{"formula": "Ca7Fe2Mn6O24Sr", "sg": "Amm2", "xc": "r2SCAN+U", "electrons per atom (filled shells, Mn 3d)": 4.8, "band centre from the Fermi level (filled shells, Mn 3d) [eV]": -4.24, "electrons per atom (filled shells, Fe 3d)": 5.6, "band centre from the Fermi level (filled shells, Fe 3d) [eV]": -5.91, "electrons per atom (filled shells, O 2p)": 5.1, "band centre from the Fermi level (filled shells, O 2p) [eV]": -2.66}
{"formula": "KMoRbSe4", "sg": "P2_1/m", "xc": "r2SCAN+rVV10", "hole mass (along b) [m_e]": 0.49, "hole mass (at 6° from a) [m_e]": 1.1, "hole mass (at 6° from the normal to the ab plane) [m_e]": 14}
{"formula": "CaSb3V", "sg": "Pbcm", "xc": "r2SCAN+rVV10", "states at the Fermi level [per eV per atom]": 0.21}
{"formula": "NiRu4V3", "sg": "I4/mmm", "xc": "DFT-r2SCAN", "remark": "metallic, and in good metals electrons carry most of the heat", "bulk over shear modulus": 2.33, "longitudinal sound speed [km/s]": 6.51, "transverse sound speed [km/s]": 3.40, "mean sound speed [km/s]": 3.80, "Debye temperature [K]": 481, "minimum lattice thermal conductivity [W/(m K)]": 1.3}
{"formula": "Rh3Ta2", "sg": "Fdd2", "xc": "DFT-r2SCAN", "absorption of a small sphere in water (400 to 700 nm) [μm²/μm³]": 9.3, "absorption of a small sphere in water (700 to 1350 nm) [μm²/μm³]": 3.1}
{"formula": "O9RhSe3", "sg": "Cc", "xc": "DFT-r2SCAN", "shear modulus [GPa]": 26.0, "Young's modulus [GPa]": 67.2, "Poisson ratio": 0.29, "density [g/cm³]": 4.42, "hydrostatic bulk modulus [GPa]": 52.3, "universal anisotropy index": 1.1}
{"formula": "Cu4FePd4", "sg": "I4/mmm", "xc": "DFT-r2SCAN", "plasma frequency [eV]": 5.71, "rms Fermi velocity [×10⁵ m/s]": 6.75, "resistivity times mean free path [×10⁻¹⁶ Ω m²]": 11.9, "lowest plasma frequency [eV]": 5.67, "highest plasma frequency [eV]": 5.77, "resistivity times mean free path along best axis [×10⁻¹⁶ Ω m²]": 10.8}
{"formula": "Br4Cl2Cs2Np", "sg": "C2/m", "xc": "r2SCAN+rVV10 shifted to the HSE06 gap", "refractive index at long wavelengths": 1.80, "electronic permittivity": 3.24, "refractive index at 589 nm": 1.84, "birefringence at long wavelengths": 0.043, "birefringence at 589 nm": 0.052, "Abbe number": 28}